DFT (r2SCAN) predicts that an extra In atom in amorphous Y2O3 (charge 0, mean over cells' lowest sites) (remark: this method missed its lab check; a learned potential made the glass) has a first-neighbour distance of the In atom of 2.13 Å.
DFT (r2SCAN) predicts that In on Si's site at the C core of the Lomer edge dislocation in SiC [F-43m] (Burgers vector 1/2⟨110⟩, line along ⟨110⟩, glide plane (001), core structure: 5/7 ring, one defect per 12.3 Å of line) (remark: the crystal between the cell's cores is strongly sheared) has a shortest interatomic distance from In in the bulk crystal (charge state -1) of 2.12 Å and a q_Löwdin(In), bulk, defect charge -1 of 0.66 e.